Fe3OF5 [C2/m] was studied in PBE+U, where its formation enthalpy equals -2.43 eV/atom. GeBi2SeTe3 [Imm2] was studied in DFT-r2SCAN, where its formation enthalpy equals -0.10 eV/atom. Within DFT-PBEsol, WMoO6 [P4cc] is found to have a formation enthalpy of -2.08 eV/atom. Within DFT (LDA), Ge2SbScTe5 [P3m1] is found to have a formation enthalpy of -0.41 eV/atom. RuCo2Si6 [P-3m1] was studied in DFT-PBEsol, where its formation enthalpy equals -0.49 eV/atom. Within DFT-PBEsol, Ga3InN4 [I4/mmm] is found to have a formation enthalpy of -0.01 eV/atom. GeSc4Te7 [P-3m1] was studied in r2SCAN+rVV10, where its formation enthalpy equals -1.16 eV/atom. Al2PSb [R-3m] was studied in revPBE+D3(BJ), where its formation enthalpy equals -0.17 eV/atom. Within DFT-PBE, TaVS5 [I4mm] is found to have a formation enthalpy of -0.44 eV/atom. ZrNbN2 [R-3m] was studied in rSCAN (remark: doubtful: it includes the strain energy of another functional's geometry), where its formation enthalpy equals -1.57 eV/atom. ZrPbTe4 [Cmc21] was studied in optB88-vdW (remark: doubtful: it includes the strain energy of another functional's geometry), where its formation enthalpy equals -0.49 eV/atom. Cd3S2Se [P-3m1] was studied in LAK (remark: doubtful: it includes the strain energy of another functional's geometry), where its formation enthalpy equals -0.74 eV/atom. Within PET-OMat-S (machine-learned potential), InBN2 [Pmmn] (remark: doubtful: it includes the strain energy of another functional's geometry) is found to have a formation enthalpy of -0.02 eV/atom. strontium selenate (SrSeO4) [F-43m] was studied in DFT-PBEsol, where its formation enthalpy equals -1.44 eV/atom. Experiment gives SrSeO4 (P21/c) a formation enthalpy of -1143 kJ/mol (298 K). Ni5In4Sn [Cm] was studied in rSCAN (remark: doubtful: it includes the strain energy of another functional's geometry), where its formation enthalpy equals -0.02 eV/atom. Within PET-OMat-S (machine-learned potential), RuNiCu2 [P4/mmm] is found to have a formation enthalpy of 0.29 eV/atom.